TiO2 (titanium dioxide) (P6222), (11-20) surface, 6.7 Å film / HSE06 hybrid DFT / VBM depth below vacuum: 7.90 eV; vs lab value: TiO2 (phase not stated): ionisation energy 7.3 eV